When NaCaLaF₆ (P3) is calculated with WC, the atomic volume is 13.1 A^3/atom.
We ran r²SCAN on zinc-blende CdS (F-43m) (+2% uniaxial strain along [110]) and found that its crystallographic density Dx is 4.690 g/cc, its average nearest-neighbor distance is 2.550 Å, its minimum first-shell distance around Cd is 2.550 Å, its maximum first-shell Cd–neighbour separation r_max is 2.554 Å and its mean ε_trans is -0.750 %. When unstrained CdS (cubic, F-43m) is measured, the density is 4.82 g/cm³.
When Y₂ScZrP₄ (P2/m) is calculated with HSE06, the density of states within about 0.2 eV of the Fermi energy is 0.191 states/eV per atom.
When Ag₃B (P6₃22) (same cell size and shape as Pd₃B) is calculated with r²SCAN, the average nearest-neighbor distance is 2.110 Å and the mean Ag-site bond distance (CN = 2) is 2.110 Å.
When SrCu2Al (R-3m) is calculated with HSE06, the calculated band gap is 0.00 eV.
When SnHfO₃ (R3m) is calculated with r²SCAN, the crystallographic density Dx is 7.975 g/cc, the average nearest-neighbor distance is 2.058 Å, the lattice parameter a is 5.868 Å, the lattice constant c is 7.231 Å and the mean interatomic distance between tin and its 6 nearest neighbouring atoms is 2.634 Å.
When Ga6Si5 (R-3c) is calculated with GGA-PBEsol, the C33 is 158.1 GPa, the C44 is 51.78 GPa, the Hill-averaged Poisson ratio is 0.230, the isotropic aggregate VP is 5.694 km/s, the transverse elastic wave velocity in the polycrystal is 3.372 km/s and the Debye temperature derived from elastic moduli is 419.4 K.
We ran GGA-PBEsol on TiPd₂ (I4/mmm) (remark: without LO-TO splitting) and found that its top zone-centre optical mode is 214 cm⁻¹.
We ran r²SCAN on Si₂CGe (P4̄m2) (5 GPa) and found that its dilatation ΔV/V is -3.688 %.
When Ba₂SbBr (R3̄m) is calculated with r²SCAN, the atomic volume is 42.8 A^3/atom.
When Na2Mg2PAs (P4mm) is calculated with GGA-PBEsol, the atomic volume is 21.9 A^3/atom.
When Al₄ZrTiO₁₀ (Amm2) is calculated with r²SCAN, the minimum optical phonon frequency ω_min at the Γ point (imaginary modes negative) is 84.04 cm⁻¹.